| Formula | Symmetry | Functional | Volume [Å³ per atom] |
|---|---|---|---|
| orthorhombic Rb$_3$AuSn$_4$ | No. 59 | SevenNet-0 (machine-learned potential) | 41 |
| Mg2Zn4InGa3O12 | Pm | PBEsol | 12 |
| Hf2B3C | Imm2 | r2SCAN | 10 |
| monoclinic SrCaAuP | No. 8 | r2SCAN | 30 |
| orthorhombic Ca$_2$GeP$_2$ | No. 36 | MACE-MPA-0 (machine-learned potential) | 23 |
| orthorhombic Ni$_7$Li$_3$Cu$_2$ | No. 25 | r2SCAN | 11 |
| tetragonal Sr4Ti2MoRuO12 | No. 139 | SevenNet-0 (machine-learned potential) | 13 |
| NaSc2NbN4 | Fmm2 | PBEsol | 11 |
| monoclinic Na$_3$LaAs$_2$ | No. 12 | PBEsol | 24 |
| tetragonal V$_5$MnRu$_4$ | No. 123 | SevenNet-0 (machine-learned potential) | 13 |
| orthorhombic La$_3$Pt$_2$NiZnSn$_2$ | No. 38 | r2SCAN | 23 |
| monoclinic Y$_2$TaNbN$_4$O$_2$ | No. 6 | r2SCAN | 13 |
| monoclinic molybdenum tetrabromide | No. 12 | vdW-DF | 31 |
| monoclinic PtPdV$_6$Ge$_4$ | No. 6 | PBEsol | 14 |
| tetragonal La$_2$Sc$_2$BiSb | No. 107 | r2SCAN | 29 |
| Nb4W3Mo2 | P-3m1 | r2SCAN | 17 |